crystal; space group; case; method; result
PdNb2S6; -; sheet; DFT (r2SCAN); "length of lattice vector a 3.288 angstrom; b-axis lattice constant 18.24 angstrom; mean nearest-neighbour distance 2.403 angstrom; vertical height h between the lowest and highest atoms 3.630 angstrom"
F12 Li1 Na1 Sb2; No. 166; biaxially strained by +0.8% in the (10-10) plane; DFT (PBE); "length of lattice vector a 5.728 angstrom; c 29.20 angstrom; mass per unit volume 2.987 g/cm^3; mean nearest-neighbour distance 1.951 angstrom; minimum first-shell coordination distance d_min of Na 2.302 angstrom; longest Na–X distance (X = first-shell neighbor) 2.309 angstrom"
Mg-Cd compound Mg3Cd5; No. 156; ε_[1-100] = -1.5%, uniaxial; DFT (PBEsol); "length of lattice vector a 3.119 angstrom; c 19.68 angstrom; mass per unit volume 6.273 g/cm^3; mean nearest-neighbour distance 3.022 angstrom; minimum first-shell coordination distance d_min of Cd 3.018 angstrom; longest Cd–X distance (X = first-shell neighbor) 3.183 angstrom"
Mo1 O9 Se2; No. 65; under an applied pressure of 9 GPa; DFT (PBEsol); "length of lattice vector a 6.735 angstrom; b-axis lattice constant 12.12 angstrom; c 3.621 angstrom; mass per unit volume 4.469 g/cm^3; mean nearest-neighbour distance 1.782 angstrom"